Computed values

crystal; space group; system; functional; remark; result
LaB2C2; P4/mbm; -; SCAN; doubtful: it includes the strain energy of another functional's geometry; E_form -0.57 eV/atom
BiZrSc; -; film, in (001) orientation,, thickness ≈ 8 Å, indices referred to the ordered cell; LDA; -; N(E) within ~0.2 eV of E_F 0.838 states/eV per atom
A-La2O3; -; Pb incorporated on the La sublattice (Pb(La)), substituted fraction x = 1/18; r²SCAN+rVV10; -; substitution energy 7.18 eV
InZr4C2S; P-6m2; -; SevenNet-0 (machine-learned potential); without LO-TO splitting; maximum zone-center phonon frequency (no LO-TO splitting) 433 1/cm
La2Ni3IrGe4; P-4m2; -; r²SCAN; -; "N(E) within ~0.4 eV of E_F 0.494 states/eV per atom; spin polarisation near the Fermi level 3.31 %; highest spin moment of any atom 0.414 Bohr magnetons"
Pb2PtCaO6; Cmmm; neutral interstitial H (H(i)), 30-atom simulation cell; r²SCAN+SOC; -; N(E) within ~0.4 eV of E_F 0.094 states/eV per atom
Zn2Sr; P6/mmm; Ga incorporated on the Zn sublattice (Ga(Zn)), substituted fraction x = 1/24; r²SCAN+rVV10; -; N(E) within ~0.4 eV of E_F 0.653 states/eV per atom
Nb5Mo; P4/mmm; Mn substituting for Nb (site 1 of 3), 1 in 20; LDA (VWN); -; N(E) within ~0.4 eV of E_F 1.115 states/eV per atom
Ta6WC7; C2/m; -; HSE06; -; computed E_g 0.00 eV
Pt3Rh2Cr; Cm; -; PBEsol; -; "N(E) within ~0.4 eV of E_F 1.338 states/eV per atom; spin polarisation near the Fermi level 9.75 %; highest spin moment of any atom 0.675 Bohr magnetons"
W4Cr3CN6; P3m1; vanadium incorporated on the W sublattice (site 3 of 4), dopant: V, 25%; PBEsol+DMFT; -; "largest paramagnetic-state d-shell local moment at long times 1.665 Bohr magnetons; maximum equal-time d-shell moment 2.513 Bohr magnetons"
Ir5MoTi4; P4/mmm; (110) surface, d_slab = 8.1 Å; PBEsol; -; N(E) within ~0.2 eV of E_F 0.952 states/eV per atom
MoW2Ge3Si3; I4mm; -; HSE06; doubtful: it includes the strain energy of another functional's geometry; E_form -0.21 eV/atom
MgSrBaAs2; Cmc2_1; -; MS1; doubtful: it includes the strain energy of another functional's geometry; E_form -1.17 eV/atom
Sc5SiTe4; I4/m; -; PBEsol; -; E_form -1.14 eV/atom
AgBF5; P4/n; -; PBEsol+SOC; -; N(E) within ~0.4 eV of E_F 0.189 states/eV per atom
Sn3InAu2; P-6m2; Hg incorporated on the Au sublattice (Hg(Au)) (next to 1 Au, 1 In and 6 Sn), substituted fraction x = 1/12; r²SCAN; -; N(E) within ~0.4 eV of E_F 0.420 states/eV per atom
Bi2ScAg3; C2/m; -; LDA; -; computed E_g 0.00 eV
Ca5Ge3H; Fmmm; Si incorporated on the Ge sublattice (Si(Ge)) (9-fold site), substituted fraction x = 1/12; PBEsol; -; substitution energy 0.36 eV
FeTaP; Pnma; -; r²SCAN; -; N(E) within ~0.4 eV of E_F 0.363 states/eV per atom
MgCoO3; R-3; (10-11) surface, 8.1 Å film; r²SCAN+rVV10; -; total magnetic moment per atom 0.40 μ_B/atom
Rh5PtNb2; P4/mmm; far configuration; PBEsol; -; pair interaction energy E_int (negative values indicate attraction) 0.092 eV
CuMoTiHf; P4mm; neutral Hf vacancy (V(Hf)), 32-site supercell, all Δμ = 0 relative to the elemental phases; r²SCAN+SOC; doubtful: it includes the strain energy of another functional's geometry; E_form 3.46 eV
Cr10WRe; P-1; -; PET-OMat-S (machine-learned potential); -; "polycrystalline shear modulus in the Voigt-Reuss-Hill approximation 118.5 GPa; VRH Young's modulus 303.4 GPa; highest phonon frequency at q = 0 for the cell used in the calculation 336.1 1/cm; enthalpy of mixing ΔH_mix from the C2/m end members WCr5 and ReCr5 -2.416 meV per atom; Poisson's ratio (Voigt–Reuss–Hill average) 0.281; polycrystalline P-wave velocity 6.234 km s⁻¹"
Sn2HgS3; I4/mmm; neutral Sn-on-S antisite (next to 4 Hg and 2 Sn), 30-atom cell; HSE06; -; N(E) within ~0.4 eV of E_F 0.186 states/eV per atom
AgTl3H4; Imm2; -; EV93; -; median energy of optical transitions 3.263 eV
HgTeSe2; -; S substituting for Se in a sheet, 1 in 24; HSE12; -; "computed max. energy gap near E_F 2.462 eV; computed electronic gap between occupied and empty levels 2.462 eV"
MgHgZnS3; P3m1; Bi substituting for Hg (site 2 of 2), 1 in 8; r²SCAN; doubtful: the moment doesn't fit the electron count, so bands are partly filled on this k-mesh; "total magnetic moment per cell 0.697 Bohr magnetons; highest spin moment of any atom 0.046 Bohr magnetons"
Zn3S2Te; Imm2; -; Stillinger-Weber (force field); without LO-TO splitting; maximum zone-center phonon frequency (no LO-TO splitting) 445 1/cm
VNb3O10; Pm; -; DSH; -; computed E_g 4.34 eV
CdZnS2; I-42d; (110) surface, 6.0 Å film; HSE12s; -; conduction band minimum below the vacuum level 3.52 eV
epsilon-Ni3N; -; Zn incorporated on the Ni sublattice (Zn(Ni)), substituted fraction x = 1/18; r²SCAN; -; N(E) within ~0.4 eV of E_F 0.532 states/eV per atom